Calculated properties

Crystal & Space group & System & Theory & Remark & Result & expt. \\
\hline
Ca5MnBi2N2 & P4/mmm & - & r2SCAN+rVV10 & - & B0 63 GPa & - \\
Hf₇Ba₂O₁₆ & R3̄ & - & HSE06 & - & computed lowest direct bandgap 5.93 eV; computed electronic band gap Eg with SOC included 5.71 eV & - \\
MoV₂O₈ & Pmn2₁ & nonmagnetic calculation & r2SCAN+rVV10 & - & density ρ 3.81 g/cm³; cohesive energy 5.84 eV per atom & - \\
CoFe₂Mn₂ & R3̄m & - & r2SCAN & - & shear modulus μ 58 GPa; modulus of elasticity in tension 153 GPa & - \\
V₄Zn₂O₉ & P1̄ & - & r2SCAN+U & - & cell volume per atom 10.1 A^3/atom & - \\
Zn2PdIrS5 & Pm & - & r2SCAN+rVV10 & the magnetic order is undecided & maximum local magnetic moment 0.19 μ_B; magnetic polarization J 0.00 T; Fermi-level spin polarization magnitude 0.00 %; lowest energy among non-FM spin configurations, referenced to FM -2 meV per magnetic atom & - \\
MgAg4Bi2 & C2/m & - & r2SCAN+rVV10 & - & formation enthalpy -0.05 eV per atom & - \\
Sc₂CaSi₂ & Cmce & - & PBEsol & the magnetic order is undecided & maximum local magnetic moment 0.05 μ_B; magnetic polarization J 0.01 T; Fermi-level spin polarization magnitude 4 % & - \\
Rb₃AsTeS₃ & Pnma & (011) facet & r2SCAN & - & surface energy 0.11 J/m² & - \\
Fe9Ni2Pt5 & P4/mmm & - & r2SCAN & - & formation enthalpy -0.24 eV per atom & - \\
Bi₂HgAu₂Cs₂ & C2/m & - & r2SCAN & - & density ρ 6.53 g/cm³; energy relative to the most stable decomposition products 45 meV/atom; cohesive energy 2.23 eV per atom & - \\
Bi₂Ge₂O₇ & Fd3̄m & - & SCAN & - & shear modulus μ 86 GPa; modulus of elasticity in tension 225 GPa & - \\
Sn₂Fe₄TaHf & P4/mmm & double counting: fixed, bands: r2scan, kelvin: 600 & r2SCAN+DMFT at 600 K with a fixed double counting & - & magnetic-ion contribution to the states at the poorer edge of the DMFT gap (0 if there is no gap or a wide band sets it) 0.00 % & - \\
Si₂Te₃ & P6₁22 & - & rev-vdW-DF2 & - & density ρ 4.50 g/cm³; energy relative to the most stable decomposition products -13 meV/atom & Si2Te3 (hexagonal, P-31c): density 4.5 g/cm³ \\
Zn₃O & P222₁ & - & r2SCAN & - & density ρ 6.75 g/cm³; energy relative to the most stable decomposition products 38 meV/atom; cohesive energy 2.59 eV per atom; DOS at the Fermi level 0.10 per eV per atom & - \\
ZrCuSbO₅ & Pc & - & r2SCAN+rVV10 & - & magnetic moment per atom 0.00 μB per atom & - \\
LiBeAl2Sb3 & P63 & - & diffusion Monte Carlo on cohesion (with LDA's fixed nodes, against r2SCAN) & - & ΔE_coh (DMC − DFT) -0.04 eV per atom & - \\
Pd₅CoSi₃ & Amm2 & (010) facet & r2SCAN & - & surface energy 1.55 J/m² & - \\
GaPdAg₃O₄ & P3̄m1 & - & r2SCAN & - & formation enthalpy -0.77 eV per atom & - \\
NbMg & P2₁/m & - & r2SCAN & - & cell volume per atom 20.5 A^3/atom & - \\
V5Fe10Ga4Si & I4/m & double counting: fixed, bands: pbesol, kelvin: 600 & PBEsol+DMFT at 600 K with a fixed double counting & - & magnetic-ion contribution to the states at the poorer edge of the DMFT gap (0 if there is no gap or a wide band sets it) 0.00 %; DMFT lasting moment m averaged over the Fe sites 0.28 μ_B & - \\
Ba2GeO3 & P21/m & - & r2SCAN & - & density ρ 5.71 g/cm³; energy relative to the most stable decomposition products 159 meV/atom; cohesive energy 5.11 eV per atom & - \\
InHgAg₂ & Pmmn & - & r2SCAN+rVV10 & - & formation enthalpy -0.01 eV per atom & - \\
Fe₉Mg₃O₁₅N & R3m & - & HSE06 & - & computed lowest direct bandgap 2.73 eV; density ρ 4.63 g/cm³; energy relative to the most stable decomposition products 40 meV/atom & - \\
Mo₅S₁₂ & P622 & - & rev-vdW-DF2 & - & magnetic moment per atom 0.00 μB per atom & - \\
Hg2PoS & I-42d & - & r2SCAN+rVV10 & - & formation enthalpy -0.09 eV per atom & - \\
Ni₃Mo₃P₂S & P6̄2m & - & r2SCAN & - & cell volume per atom 12.2 A^3/atom & - \\
Zr4C3N & R-3m & - & r2SCAN & - & B0 237 GPa & - \\
GaNiO₃ & Imma & - & r2SCAN+U & - & density ρ 5.80 g/cm³; energy relative to the most stable decomposition products 125 meV/atom; DOS at the Fermi level 0.21 per eV per atom & - \\
CrCu11 & P2/c & - & r2SCAN & - & shear modulus μ 54 GPa; modulus of elasticity in tension 144 GPa & - \\
CaAlSn5 & P3 & - & r2SCAN & - & cell volume per atom 31.6 A^3/atom & - \\
Cr₂Cu₃F₁₇ & C2/m & - & the RPA on the spins' coupling (on r2SCAN+U's orbitals) & - & RPA ferromagnetic stabilization energy -86 meV per magnetic atom; ΔE_RPA = E(FM) − E(lowest antiparallel order) 86 meV per magnetic atom & - \\